compound  case  theory  remark  result
diamond(111), with one H on each top C atom  etch step (*C)2CH2 + H(g) → (*C)CH3 + *C• (H• breaking the C-C back bond; once the site has reacted with 1 H2), 0.88 nm² cell  r2SCAN+rVV10  -  transition-state Bader charge of the reacting H atom -0.07 e
bare monoclinic ZrO2(001)  etch step *OH + *OH → *O + H2O(g) (H2O forming from OH and a neighbouring OH; once the site has reacted with 2 HCl), 1.07 nm² cell  r2SCAN+rVV10  the surface is metastable, as it has a lower form; charges from the smooth valence density  transition-state Bader charge q of the reacting hydrogen atom 0.66 e
β-phase Ga$_{2}$O$_{3}$(010) surface after hydroxylation, with areal densities of 5.8 nm⁻² for terminal OH and 5.8 nm⁻² for bridging OH  reaction O-H* + Ga(NMe2)3 → O-Ga(NMe2)2* + HNMe2 (first ligand exchange), 1.37 nm² surface cell  r2SCAN+rVV10  the saddle covers only a later part of the step  transition-state Bader charge of the reacting H atom 0.43 e; transition-state Bader charge of the reacting Ga atom 1.81 e; transition-state Bader charge of the reacting N atom -1.12 e
α-Al$_{2}$O$_{3}$(0001), hydroxylated, 15.3 bridging OH groups/nm²  reaction O-H* + CoCp(CO)2 → O-Co(CO)2* + CpH (first ligand exchange), 1.37 nm² surface cell  r2SCAN+rVV10  -  transition-state Bader charge of the reacting H atom 0.35 e; transition-state Bader charge of the reacting Co atom 0.83 e